HSE06 on r2SCAN geometries run on low-density amorphous InGaZnO4 (5.24 g/cm³), In atom (bonded to 6 O; 3.97 Å from the defect) at an O vacancy holding two H (charge 0; as two H on metals; the missing O was bonded to 2 In and 1 Ga; nearest metals Ga at 1.8 Å, In at 2.3 Å, In at 2.4 Å, Ga at 3.2 Å and Ga at 3.4 Å) (remark: such values missed their lab check, which had only other elements; a learned potential made the glass) finished: quadrupole coupling C_Q of ¹¹⁵In = 170 MHz